compound  symmetry  method  remark  formation energy [eV/atom]  experiment
ScGe2SbTe5  #156  LDA  doubtful: it includes the strain energy of another functional's geometry  -0.39  -
GeScSb3Te7  #156  GGA-PBEsol  doubtful: it includes the strain energy of another functional's geometry  -0.33  -
cesium nickel chloride (CsNiCl3)  #166  WC  doubtful: it includes the strain energy of another functional's geometry  -1.23  -
InY3N4  #12  SevenNet-l3i5 (machine-learned potential)  -  -1.23  -
In2AlN3  #156  MACE-MPA-0 (machine-learned potential)  doubtful: it includes the strain energy of another functional's geometry  -0.16  -
MgZnO2  R-3m  LDA  doubtful: it includes the strain energy of another functional's geometry  -2.29  -
Sn4Cu9Ag3  #6  SevenNet-l3i5 (machine-learned potential)  -  0.03  -
ordered Ta0.5Nb0.5N  #8  GGA-PBE  -  -1.17  -
HfSiGe2  #115  SCAN  doubtful: it includes the strain energy of another functional's geometry  0.39  -
C15 Bi2Rb  -  r²SCAN  -  -0.34  -
AuZn  R-3m  GGA-PBEsol  -  -0.14  AuZn (Pm-3m): formation enthalpy = -46.1 kJ/mol (298 K)
LuAP (LuAlO3)  #8  rSCAN  doubtful: it includes the strain energy of another functional's geometry  -3.41  -
RbNaPb2F6  P4/mmm  LDA  -  -2.47  -
SnZnPbS4  #160  LDA  -  -0.49  -
Pd6GeSi2  #174  r²SCAN  doubtful: it includes the strain energy of another functional's geometry  -0.65  -
Fe4Mn17Er2  #139  GGA-PBE  -  0.24  -